{"compound": "otherwise H-saturated 3C-SiC(001)-2×1 slab", "system": "reaction SiH3* → SiH3(g) (desorption of a radical) at a surface Si atom, H on an adjacent Si, 1.52 nm² surface cell", "method": "HSE06-D3(BJ)//r2SCAN+rVV10", "remark": "not checked against measurements", "desorption energy [eV]": 3.30}
{"compound": "otherwise bare AlSb(110)", "system": "reaction C2H5* → C2H5(g) (desorption of a radical) at a surface Al atom, with a bare neighbouring Sb atom, 1.61 nm² surface cell", "method": "rev-vdW-DF2//r2SCAN+rVV10", "remark": "not checked against measurements", "desorption energy [eV]": 1.61}
{"compound": "otherwise clean InAs(111)B-2×2", "system": "reaction C2H5* → C2H5(g) (desorption of a radical) at a surface As adatom, with a bare neighbouring As atom, 1.92 nm² surface cell", "method": "r2SCAN+rVV10", "remark": "not checked against measurements", "desorption energy [eV]": 0.84}
{"compound": "otherwise bare GaSb(110)", "system": "reaction In(CH3)2* → InCH3* + CH3(g) (desorption of a radical) at a surface Sb atom, 1.58 nm² supercell", "method": "r2SCAN+rVV10", "remark": "not checked against measurements", "desorption energy [eV]": 2.00}
{"compound": "diamond (111) (H-terminated apart from the reacting site)", "system": "reaction NH2* → NH2(g) (desorption of a radical) at a surface C atom, H on an adjacent C, 0.88 nm² surface cell", "method": "rev-vdW-DF2//r2SCAN+rVV10", "remark": "not checked against measurements", "desorption energy [eV]": 3.83}